First-principles data

A N-for-O substitution in alpha-quartz germanium dioxide [No. 152] (1-in-18 replacement) was studied in MACE-MPA-0 (machine-learned potential), where its substitution energy equals 4.37 eV.
A (11-20) film of NbSiC2 (about 8 Å thick, with Ti for the outermost Nb) was studied in r2SCAN meta-GGA, where its density of states at the Fermi level equals 0.408 states/eV per atom.
ZrHfN$_{2}$ [No. 187] was studied in GGA-PBEsol, where its volume equals 11.6 Å³ per atom.
Within GGA-PBEsol, the (11-20) surface of wurtzite InAs [P63mc] (8.6 Å film) is found to have an ionization potential of 5.12 eV. Experiment gives InAs (F-43m) an ionisation energy of 5.42 eV.
A Cu-for-Fe substitution in Ni$_{3}$Fe [No. 139] (doped with 20% copper) was studied in GGA-PBEsol, where its density of states within about 0.4 eV of the Fermi level equals 1.040 states/eV per atom, its spin polarisation near the Fermi level equals -53.56 %, its net spin moment of the cell equals 19.64 μB and its largest spin moment on one atom equals 2.729 μB.
The (010) face of Ca$_{2}$SnGe [No. 38] (7.1 Å thick film) was studied in optB88-vdW (remark: doubtful: it includes the strain energy of another functional's geometry), where its surface energy equals 1.05 J/m².
Ge substituting for Si in ZnSiPAs [Cc] (1 in 8) was studied in MACE-MPA-0 (machine-learned potential), where its substitution energy equals 0.28 eV.
A Te-for-Bi substitution in half-Heusler MgCuBi [No. 216] (1-in-8 replacement) was studied in GGA-PBE (remark: doubtful), where its substitution energy equals -0.14 eV.
A freestanding sheet of HfSeTe [No. 156] (1L nanosheet) was studied in PW91, where its work function equals 4.84 eV.
The neutral O interstitial in β-diniobium nitride (27-site supercell, μ_N at the N-rich limit) was studied in DFT-LDA (remark: doubtful: it includes the strain energy of another functional's geometry), where its formation energy equals -2.44 eV.
Within PBE+D3(BJ), the neutral Li interstitial in Zn$_{2}$SnGeO$_{6}$ [No. 146] (40-site supercell, all Δμ = 0 relative to the elemental phases) (remark: doubtful: it includes the strain energy of another functional's geometry) is found to have a formation energy of -0.79 eV.
A (110) slab of RhPd (approx. thickness: 8 Å, orientation: {100} (parent cubic basis)) was studied in GGA-PBEsol, where its calculated band gap equals 0.00 eV.